Q: What does PBEsol give for K$_2$ScBO$_4$ (space group F-43m)?
A: The electron effective mass is 0.46 m_e.

Task: estimate the LDA result for SnTi$_3$O$_8$ (space group P3m1).
Answer: electron effective mass 1.29 m_e

Q: What does r2SCAN give for Al2PAs (space group R3m)?
A: The electron effective mass is 0.33 m_e.

Task: estimate the PBE result for AlGa3O6 (space group Cm) (+2% biaxial strain in the (010) plane, other dimensions held).
Answer: electron effective mass 0.25 m_e

Task: estimate the GLLB-SC result for ordered ZnSe$_{0.5}$Te$_{0.5}$ (space group P3m1) (-2.4% uniaxial strain along [0001]).
Answer: electron effective mass 0.13 m_e

Q: What does mBJ give for ordered Ga$_{0.5}$Al$_{0.5}$P (space group Cm) (+1.2% uniaxial strain along [010])?
A: The electron effective mass is 0.37 m_e.

Q: What does r2SCAN give for TaSbO5 (space group Pmc21)?
A: The electron effective mass is 0.48 m_e.

Task: estimate the r2SCAN+rVV10 result for GeBiSbTe4 (space group R-3m, rhombohedral).
Answer: electron effective mass 0.11 m_e

Task: estimate the AM05+U result for sulvanite copper niobium sulfide (space group P-43m) (+2% uniaxial strain along [001]).
Answer: electron effective mass 1.14 m_e

Task: estimate the r2SCAN result for a 2D sheet of ordered Hf$_{0.5}$Ti$_{0.5}$S$_2$ (remark: doubtful).
Answer: electron effective mass 0.46 m_e

Q: What does RPBE+D3 give for lithium iodide (space group P6$_3$/mmc)?
A: The electron effective mass is 0.30 m_e.

Task: estimate the PBE+rVV10L result for ordered W$_{0.5}$Mo$_{0.5}$SeTe (space group P3m1) (-0.5% biaxial strain in the (0001) plane).
Answer: electron effective mass 0.44 m_e